Computed values

PET-OMat-S (machine-learned potential) gives NiV [Pm-3m] a heat of formation of 0.0 eV per atom.
PBEsol+D3(BJ) predicts that AlNO4 [P21] (remark: doubtful: it includes the strain energy of another functional's geometry) has a heat of formation of -1.1 eV per atom.
r2SCAN+rVV10 gives Mn$_4$PtTa [F-43m] a heat of formation of 0.0 eV per atom.
PET-MAD-S 1.6 (machine-learned potential) predicts that ordered ZrVSn$_{0.75}$Ge$_{0.25}$ [I4mm] has a heat of formation of -0.4 eV per atom.
DFT (PBEsol) gives Al$_5$MoNbTi [P4/mmm] a heat of formation of -0.3 eV per atom.
DFT (r2SCAN) gives Cr$_2$TiW [Fm-3m] a heat of formation of 0.1 eV per atom.
hybrid DFT (HSE06) gives Ge$_2$PbSi$_2$ [Cm] a heat of formation of 0.2 eV per atom.
r2SCAN+D3(BJ) predicts that YInSe3 [P3m1] has a heat of formation of -1.4 eV per atom.